Calculated properties

Formula, System, Functional, Remark, Result
amorphous In-Ga-Zn-O (In:Ga:Zn = 3:2:1), "In atom (bonded to 5 O at 2.06 to 2.20 Å), undefected host, quenched structure no. 1", HSE06 on r2SCAN geometries, "such values missed their lab check, which had only other elements; a learned potential made the glass; the sign means little, as η is near 1", ¹¹⁵In quadrupolar coupling constant C_Q 111 MHz
a-In-Ga-O (cation ratio In:Ga = 3:1), "In atom (bonded to 5 O; to 6 O without the defect; 2.52 Å from the defect) at an O vacancy holding one H (charge +1; as H on metal; the missing O was bonded to 3 In and 1 Ga; nearest metals Ga at 1.7 Å, In at 2.2 Å, In at 2.5 Å, Ga at 3.3 Å and In at 3.4 Å)", r2SCAN, "such values missed their lab check, which had only other elements; a learned potential made the glass", ¹¹⁵In quadrupolar coupling constant C_Q 131 MHz; asymmetry parameter of the nuclear quadrupole interaction 0.69
a-InGaZnO4 model prepared by cooling at 270 K/ps, "In atom (bonded to 6 O at 2.11 to 2.36 Å), undefected host, quenched structure no. 7", HSE06 on r2SCAN geometries, "such values missed their lab check, which had only other elements; a learned potential made the glass; the sign means little, as η is near 1", ¹¹⁵In quadrupolar coupling constant C_Q 151 MHz
amorphous In-Ga-Zn-O (In:Ga:Zn = 1:1:4), "In atom (with a share of the trapped electrons; neighbours O at 2.06, 2.21, 2.29 and 2.31 Å; nearest metal Zn at 2.61 Å; 2.68 Å from the defect) at interstitial H (charge -1; as a hydroxyl; nearest metals Zn at 2.4 Å, Zn at 2.6 Å, Zn at 2.6 Å, Ga at 2.7 Å and In at 2.7 Å)", LAK on r2SCAN geometries, "such values missed their lab check, which had only other elements; a learned potential made the glass; the structure isn't a minimum in HSE06; it may ionize in a larger cell; metals trap two of the electrons, and in HSE06 such forms are almost never as stable as charge +1", ¹¹⁵In quadrupolar coupling constant C_Q -364 MHz; asymmetry parameter of the nuclear quadrupole interaction 0.34
amorphous In-Ga-Zn-O (In:Ga:Zn = 2:1:1), "In atom (bonded to 5 O at 2.02 to 2.17 Å), undefected host, quenched structure no. 2", r2SCAN, "such values missed their lab check, which had only other elements; a learned potential made the glass", ¹¹⁵In quadrupolar coupling constant C_Q -259 MHz; asymmetry parameter of the nuclear quadrupole interaction 0.85
amorphous In-Ga-Zn-O (In:Ga:Zn = 10:1:1), "In atom (bonded to 6 O; 2.46 Å from the defect) at interstitial H (charge -1; as a hydroxyl; nearest metals In at 2.4 Å, In at 2.5 Å, In at 2.6 Å, In at 2.9 Å and In at 3.1 Å)", r2SCAN, "such values missed their lab check, which had only other elements; a learned potential made the glass; it may ionize in a larger cell; metals trap two of the electrons, and in HSE06 such forms are almost never as stable as charge +1; the sign means little, as η is near 1", ¹¹⁵In quadrupolar coupling constant C_Q 155 MHz; asymmetry parameter of the nuclear quadrupole interaction 0.97
amorphous In-Ga-Zn oxide (In:Ga:Zn = 4:2:3), "In atom (bonded to 5 O; 3.92 Å from the defect) at an O vacancy holding one H (charge -1; as H on metal; the missing O was bonded to 1 In, 1 Ga and 1 Zn; nearest metals Ga at 1.4 Å, In at 1.8 Å, Zn at 2.2 Å, In at 3.2 Å and Zn at 3.3 Å)", LAK on r2SCAN geometries, "such values missed their lab check, which had only other elements; a learned potential made the glass; it may ionize in a larger cell; metals trap two of the electrons, and in HSE06 such forms are almost never as stable as charge +1", ¹¹⁵In quadrupolar coupling constant C_Q -185 MHz
amorphous In-Ga-Zn-O (In:Ga:Zn = 1:3:2), "In atom (neighbours O at 2.05, 2.06, 2.08 and 2.11 Å; nearest metal Zn at 3.10 Å; 3.49 Å from the defect) at interstitial H (charge +1; as a hydroxyl; nearest metals Zn at 2.5 Å, In at 2.7 Å, Zn at 2.8 Å, Ga at 3.0 Å and Zn at 3.0 Å)", r2SCAN, "such values missed their lab check, which had only other elements; a learned potential made the glass", ¹¹⁵In quadrupolar coupling constant C_Q 291 MHz; asymmetry parameter of the nuclear quadrupole interaction 0.19
a-In-Zn-O (cation ratio In:Zn = 1:3), "In atom (bonded to 5 O; to 6 O without the defect; 2.81 Å from the defect) at an O vacancy (charge +2; the missing O was bonded to 2 In and 2 Zn; nearest metals In at 1.6 Å, Zn at 2.8 Å, In at 2.8 Å, Zn at 3.2 Å and Zn at 3.2 Å)", r2SCAN, "such values missed their lab check, which had only other elements; a learned potential made the glass; includes a lasting rearrangement of the glass", ¹¹⁵In quadrupolar coupling constant C_Q -153 MHz; asymmetry parameter of the nuclear quadrupole interaction 0.54
amorphous In-Ga-Zn-O (In:Ga:Zn = 2:2:1), "In atom (bonded to 6 O; 3.58 Å from the defect) at interstitial H (charge -1; as H on metal; nearest metals In at 1.8 Å, In at 2.1 Å, Ga at 3.3 Å, Zn at 3.4 Å and In at 3.6 Å)", LAK on r2SCAN geometries, "such values missed their lab check, which had only other elements; a learned potential made the glass; usually not the lowest form at this charge", ¹¹⁵In quadrupolar coupling constant C_Q -256 MHz
amorphous In-Ga-Zn-O (In:Ga:Zn = 1:3:6), "In atom (bonded to 6 O at 2.17 to 2.24 Å), undefected host, quenched structure no. 1", r2SCAN with semicore states, "such values missed their lab check, which had only other elements; a learned potential made the glass", ¹¹⁵In quadrupolar coupling constant C_Q 89 MHz
a-In-Zn-O (cation ratio In:Zn = 1:2), "In atom (bonded to 5 O; 3.45 Å from the defect) at interstitial H (charge -1; as H on metal; nearest metals Zn at 1.6 Å, Zn at 1.8 Å, Zn at 2.3 Å, Zn at 3.1 Å and In at 3.3 Å)", LAK on r2SCAN geometries, "such values missed their lab check, which had only other elements; a learned potential made the glass; usually not the lowest form at this charge; includes a lasting rearrangement of the glass", ¹¹⁵In quadrupolar coupling constant C_Q 253 MHz
a-In-Ga-O (cation ratio In:Ga = 1:2), "In atom (bonded to 5 O; 2.67 Å from the defect) at an O vacancy holding one H (charge -1; as H on metal; the missing O was bonded to 2 In and 2 Ga; nearest metals Ga at 1.9 Å, Ga at 2.4 Å, In at 2.5 Å, In at 2.6 Å and In at 2.7 Å)", LAK on r2SCAN geometries, "such values missed their lab check, which had only other elements; a learned potential made the glass; metals trap two of the electrons, and in HSE06 such forms are almost never as stable as charge +1", ¹¹⁵In quadrupolar coupling constant C_Q 468 MHz
amorphous In-Ga-Zn-O (In:Ga:Zn = 3:1:2), "In atom (bonded to 6 O at 2.14 to 2.29 Å), undefected host, quenched structure no. 4", r2SCAN, "such values missed their lab check, which had only other elements; a learned potential made the glass", ¹¹⁵In quadrupolar coupling constant C_Q 165 MHz; asymmetry parameter of the nuclear quadrupole interaction 0.73
amorphous In-Ga-Zn-O (In:Ga:Zn = 4:1:1), "In atom (bonded to 6 O; 2.95 Å from the defect) at interstitial H (charge +1; as a hydroxyl; nearest metals Ga at 2.4 Å, In at 2.6 Å, In at 2.6 Å, In at 2.9 Å and Ga at 3.2 Å)", r2SCAN, "such values missed their lab check, which had only other elements; a learned potential made the glass; the sign means little, as η is near 1", ¹¹⁵In quadrupolar coupling constant C_Q -123 MHz; asymmetry parameter of the nuclear quadrupole interaction 0.96
amorphous In-Zn oxide (In:Zn = 2:1), "In atom (bonded to 6 O at 2.12 to 2.41 Å), defect-free, quenched sample 1", LAK on r2SCAN geometries, "such values missed their lab check, which had only other elements; a learned potential made the glass", ¹¹⁵In quadrupolar coupling constant C_Q -192 MHz
amorphous In-Ga-Zn-O (In:Ga:Zn = 5:1:3), "In atom (bonded to 5 O; to 6 O without the defect; 2.48 Å from the defect) at an O vacancy holding two H (charge 0; as two H on metals; the missing O was bonded to 3 In and 1 Zn; nearest metals In at 2.0 Å, In at 2.5 Å, Zn at 2.5 Å, In at 2.7 Å and In at 2.8 Å)", LAK on r2SCAN geometries, "such values missed their lab check, which had only other elements; a learned potential made the glass; includes a lasting rearrangement of the glass", ¹¹⁵In quadrupolar coupling constant C_Q -106 MHz
amorphous-phase In2O3, "In atom (bonded to 6 O at 2.10 to 2.28 Å), undefected host, quenched structure no. 3", HSE06 on r2SCAN geometries, "such values missed their lab check, which had only other elements; a learned potential made the glass", ¹¹⁵In quadrupolar coupling constant C_Q -149 MHz
a-In-Zn-O (cation ratio In:Zn = 5:1), "In atom (bonded to 5 O; 3.69 Å from the defect) at an O vacancy (charge +2; the missing O was bonded to 1 In and 2 Zn; nearest metals In at 2.4 Å, Zn at 2.4 Å, Zn at 2.7 Å, In at 3.6 Å and In at 3.7 Å)", r2SCAN, "such values missed their lab check, which had only other elements; a learned potential made the glass", ¹¹⁵In quadrupolar coupling constant C_Q 179 MHz; asymmetry parameter of the nuclear quadrupole interaction 0.65
a-In-Zn-O (cation ratio In:Zn = 1:1), "In atom (bonded to 6 O at 2.14 to 2.32 Å), undefected host, quenched structure no. 4", LAK on r2SCAN geometries, "such values missed their lab check, which had only other elements; a learned potential made the glass", ¹¹⁵In quadrupolar coupling constant C_Q -99 MHz
amorphous In-Ga-Zn oxide (In:Ga:Zn = 1:1:2), "In atom (bonded to 6 O; 3.62 Å from the defect) at an O vacancy (charge 0; the missing O was bonded to 1 Ga and 3 Zn; nearest metals Ga at 1.4 Å, Zn at 1.7 Å, Zn at 2.0 Å, Zn at 2.2 Å and In at 2.9 Å)", r2SCAN, "such values missed their lab check, which had only other elements; a learned potential made the glass", ¹¹⁵In quadrupolar coupling constant C_Q 324 MHz; asymmetry parameter of the nuclear quadrupole interaction 0.18
amorphous In-Ga-Zn-O (In:Ga:Zn = 1:2:1), "In atom (bonded to 5 O; 3.55 Å from the defect) at an O vacancy holding one H (charge -1; as H on metal; the missing O was bonded to 1 In, 2 Ga and 1 Zn; nearest metals Ga at 1.8 Å, In at 2.0 Å, In at 2.2 Å, Zn at 2.5 Å and In at 3.2 Å)", LAK on r2SCAN geometries, "such values missed their lab check, which had only other elements; a learned potential made the glass; the structure isn't a minimum in HSE06; metals trap two of the electrons, and in HSE06 such forms are almost never as stable as charge +1", ¹¹⁵In quadrupolar coupling constant C_Q 310 MHz
amorphous In-Ga-Zn oxide (In:Ga:Zn = 2:1:3), "In atom (bonded to 5 O at 2.05 to 2.35 Å) (the lower in coupling of 2 such), defect-free, quenched sample 2", HSE06 on r2SCAN geometries, "such values missed their lab check, which had only other elements; a learned potential made the glass; the sign means little, as η is near 1", ¹¹⁵In quadrupolar coupling constant C_Q -319 MHz
amorphous In-Ga-Zn-O (In:Ga:Zn = 5:1:6), "In atom (bonded to 6 O; to 5 O without the defect; 3.36 Å from the defect) at interstitial H (charge -1; as H on metal; nearest metals Zn at 1.6 Å, In at 2.0 Å, Zn at 3.0 Å, Ga at 3.1 Å and Zn at 3.2 Å)", HSE06 on r2SCAN geometries, "such values missed their lab check, which had only other elements; a learned potential made the glass; usually not the lowest form at this charge", ¹¹⁵In quadrupolar coupling constant C_Q 151 MHz